| crystal | system | method | remark | result |
|---|---|---|---|---|
| cubic CeO₂ | titanium-for-cerium substitution | HSE06 | this method missed its lab check on levels | zero-phonon energy for electron capture at a centre of charge +3 2.45 eV; E_rel (e⁻ capture at q = +3) 1.06 eV; mean phonon energy of the q → q − 1 electron-capture transition with q = +3 92 meV; lower limit of the Huang-Rhys parameter for electron capture at q = +3 11.4; classical barrier height Eb for radiationless electron capture at defect charge +3 0.46 eV; emission peak energy for radiative electron capture in charge state +3 1.39 eV |
| amorphous In-Ga-Zn oxide (In:Ga:Zn = 3:1:2) | O atom (bonded to 2 In and 2 Zn; 3.73 Å from the defect) at interstitial H (charge -1; as H on metal; nearest metals In at 1.7 Å, Ga at 1.9 Å, Zn at 2.9 Å, Ga at 3.0 Å and Ga at 3.2 Å) | r²SCAN | not checked against measurements; a learned potential made the glass; usually not the lowest form at this charge; without the cell's charged background, about 0.2 eV higher per unit of positive charge; with the core hole its sign may differ | initial-state contribution to the O 1s binding energy shift from the average over O atoms in the defect-free film 0.05 eV; O 1s BE shift (initial state only, same atom, defective minus pristine) 0.15 eV |
| an isolated pair of neutral F and Hg atoms | lowest electronic state found, spin-unrestricted | scalar-relativistic r2SCAN | - | net number of unpaired electrons at 0.6 Å 1; net number of unpaired electrons at 0.7 Å 1; net number of unpaired electrons at 0.8 Å 1; net number of unpaired electrons at 0.9 Å 1; net number of unpaired electrons at 1 Å 1; net number of unpaired electrons at 1.1 Å 1 |
| an extra Ru atom in amorphous Ga2O3 | Fermi level at mid-gap | r²SCAN | not checked against measurements; a learned potential made the glass | energetically favored charge state 3 e |